{"formula": "NbTi3H8", "sg": "No. 221", "xc": "DFT (LDA)", "remark": "doubtful: it includes the strain energy of another functional's geometry", "excess enthalpy over a mechanical mixture of Fm-3m TiH2 and Fm-3m NbH2 [meV per atom]": 0.913}